Computed values

compound; system; theory; remark; result
the reaction HCOOH* → HCO* + OH* on Mo(110) precovered with 1.7 C6H6 per nm²; 1.75 nm² cell; harmonic transition-state theory on optB88-vdW//rev-vdW-DF2; "the same calculation in rev-vdW-DF2 missed its lab check on clean surfaces' barriers; any barrier to entering the layer is left out"; common logarithm of the reaction probability per surface collision from the gas phase at 300 °C, layer blocking not included 0.0
the reaction HCOOH* → HCO* + OH* on Ru(10-15) precovered with 5.9 C2H5 per nm²; 1.35 nm² cell; harmonic transition-state theory on RPBE//rev-vdW-DF2; "the layer has a lower arrangement that the search missed; the barrier may be too high, as the path starts above the reactants' lowest state; the layer rearranges into a higher form than its reference, and a lower one may exist; the search may have missed a lower arrangement of the layer; any barrier to entering the layer is left out"; common logarithm of the reaction probability per surface collision from the gas phase at 300 °C, layer blocking not included -20.6
(CH3)2NNH2* dissociation into N(CH3)2* and NH2* on Cl-precovered Ir(111) (7.8 Cl/nm²); 1.03 nm² cell; harmonic transition-state theory on RPBE//rev-vdW-DF2; "the barrier may be too high, as the path starts above the reactants' lowest state; the saddle has no imaginary mode on a rigid slab; the layer rearranges into a higher form than its reference, and a lower one may exist; the search may have missed a lower arrangement of the layer; any barrier to entering the layer is left out; may be too fast, as any rise to the separated fragments isn't counted"; common logarithm of the reaction probability per surface collision from the gas phase at 300 °C, layer blocking not included -25.6
Rh(acac)3* → Rh(CH3C(O)CHC(CH2)O)(acac)2* + H* step on rhodium (211) bearing 5.6 adsorbed O atoms per nm²; 1.78 nm² cell, acac: acetylacetonate; harmonic transition-state theory on optB88-vdW//rev-vdW-DF2; "the same calculation in rev-vdW-DF2 missed its lab check on clean surfaces' barriers; any barrier to entering the layer is left out; may be too fast, as any rise to the separated fragments isn't counted"; common logarithm of the reaction probability per surface collision from the gas phase at 300 °C, layer blocking not included 0.0
the reaction SiH3OC(CH3)(CHC(CH3)(O))* → acac* + SiH3* on Ni/Si-terminated NiSi(010) (axes b < a < c); acac: acetylacetonate; harmonic transition-state theory on optB88-vdW//rev-vdW-DF2; the same calculation in rev-vdW-DF2 missed its lab check on barriers; log10 of the reactive sticking probability at 300 °C 0.0